We ran r2SCAN on interstitial H at the coincidence interface of RuAl(110) with O-terminated α-quartz SiO2(0001) (most stable interstitial site that displaces no host atom, one solute atom per 1.26 nm², matched at 10:6 surface cells, rotated by 0°, SiO2 strained by 1.1% and -1%) (remark: not checked against measurements; an idealized interface, with no sites tried inside the SiO2; the partner has distorted; may not be fully relaxed; the host has moments that may be an artifact; the interface was relaxed in a higher electronic state) and found that its interstitial segregation energy with respect to bulk RuAl (negative if segregation is exothermic) is -1.10 eV.